First-principles data

| formula | case | functional | smallest bonded Rh–Rh distance [Å] | d_max(Rh–Rh) [Å] | r(Rh_surf–N_ads) [Å] |
|---|---|---|---|---|---|
| adsorbate-free Rh (111) facet | surface Rh atom (bonded to 9 Rh, and to N of the adsorbate; 0.1 Å above the adsorbate-free surface's top heavy atom) beside intact adsorbed NH3, adsorbed at an areal density of 1.01/nm² | r2SCAN+rVV10 | 2.70 | 2.72 | 2.13 |